Calculated properties

At the PBE level, CaZnO2 (space group P-6m2) shows a heat of formation of -2.03 eV/atom. At the LDA level, Pt2AgZn (space group P4/mmm, tetragonal) (remark: doubtful: it includes the strain energy of another functional's geometry) shows a heat of formation of -0.29 eV/atom. At the revTPSS level, MgSnSeTe (space group Ima2, orthorhombic) (remark: doubtful: it includes the strain energy of another functional's geometry) shows a heat of formation of -0.64 eV/atom. According to PW91, CsKCrF6 (space group F-43m, cubic) (remark: doubtful: it includes the strain energy of another functional's geometry) has a heat of formation of -2.72 eV/atom. At the LDA level, Ba2CaWO6 (space group I4/m, tetragonal) (remark: doubtful: it includes the strain energy of another functional's geometry) shows a heat of formation of -3.18 eV/atom. At the PBE level, InAlPSb (space group P3m1, trigonal) shows a heat of formation of -0.22 eV/atom. According to PBE, Al2B2N3Sb (space group Amm2, orthorhombic) has a heat of formation of -0.20 eV/atom. According to PBE, KSrWNbO6 (space group F-43m, cubic) has a heat of formation of -2.52 eV/atom. According to PBE, NaCuO (space group P4/mmm, tetragonal) has a heat of formation of -0.87 eV/atom. At the LDA level, Pt2CuZn (space group Fm-3m, cubic) (remark: doubtful: it includes the strain energy of another functional's geometry) shows a heat of formation of -0.38 eV/atom. According to r2SCAN, TiP2S6 (space group Fdd2, orthorhombic) (remark: doubtful: it includes the strain energy of another functional's geometry) has a heat of formation of -0.72 eV/atom. At the PBE level, an atomically thin sheet of ZrSSe shows a heat of formation of -1.47 eV/atom. According to LDA, Al2InGaS6 (space group R3, rhombohedral) has a heat of formation of -0.93 eV/atom. According to PBE, AgLiMn2O4 (space group Pmm2, orthorhombic) (remark: doubtful: it includes the strain energy of another functional's geometry) has a heat of formation of -1.44 eV/atom. At the SevenNet-l3i5 (machine-learned potential) level, ordered Hf0.5Zr0.5O2 (space group P21/m, monoclinic) shows a heat of formation of -3.40 eV/atom. According to PBE+D3(BJ), Sb2AsPF (space group C2/m, monoclinic) has a heat of formation of -0.46 eV/atom.